Calculations on Sc7BCl12 in R3 with r²SCAN yield an elastic stiffness C15 of -1.7 GPa. Calculations on Pd4Ga3Si in R3 with r²SCAN yield an elastic stiffness C15 of -4.8 GPa. Calculations on BaCoRuO5 in No. 2 with r2SCAN+U yield an elastic stiffness C11 of 163 GPa, an elastic stiffness C12 of 65.9 GPa, an elastic stiffness C13 of 59.1 GPa, an elastic stiffness C22 of 189 GPa, an elastic stiffness C23 of 64.8 GPa and an elastic stiffness C33 of 184 GPa. Calculations on BaSr6Mg in No. 38 with r²SCAN yield an elastic stiffness C11 of 19.7 GPa, an elastic stiffness C12 of 8.1 GPa, an elastic stiffness C13 of 11.2 GPa, an elastic stiffness C22 of 24.6 GPa, an elastic stiffness C23 of -0.1 GPa and an elastic stiffness C33 of 26.8 GPa. Calculations on ZrZn2Ga3 in No. 65 with r²SCAN yield an elastic stiffness C44 of 65.2 GPa, an elastic stiffness C55 of 60.4 GPa and an elastic stiffness C66 of 56.6 GPa. Calculations on AuC3NH5Cl in No. 11 with r2SCAN+rVV10 yield an elastic stiffness C46 of 1.8 GPa. Calculations on PdPtBi4 in No. 14 with r2SCAN+rVV10 yield an elastic stiffness C46 of -0.9 GPa. Calculations on C10H20MgO12 in P-1 with r2SCAN+rVV10 yield an elastic stiffness C45 of -12.9 GPa, an elastic stiffness C46 of 7.1 GPa and an elastic stiffness C56 of -16.6 GPa.